Simulation summary

- Si dangling bond (backed by three O) with added O near the interface of SiO2 on Si(001), at a depth of 3.1 Å in amorphous SiO<sub>2</sub> from interface 1: HISS (remark: one site in one model; the site was built around H, so may be tight; a lower structure may be missing; the defect moves or rebonds away from this site; not checked against measurements) defect passivation energy with chemical potentials set by O<sub>2</sub> molecules (Fermi energy at Si midgap, negative if exothermic) -3.93 eV, passivation reaction energy (negative if exothermic) from H2O, releasing H2 (Fermi level at mid-gap of Si) -1.17 eV
- Ga dangling bond (backed by three N) with added O near the interface of SiO2 on the polar faces of GaN, in the GaN, 0.6 Å away from interface 1 with SiO<sub>2</sub>, gallium face (0001): r²SCAN (remark: one site in one model; the site was built around H, so may be tight; a lower structure may be missing; the passivant also bonds to other atoms; not checked against measurements) reaction energy ΔE of passivation by atom exchange with O<sub>2</sub> molecules, for a Fermi level in the middle of the GaN band gap (ΔE < 0 if exothermic) -1.26 eV, passivation reaction energy (negative if exothermic) from H2O, releasing H2 (Fermi level at mid-gap of GaN) 1.22 eV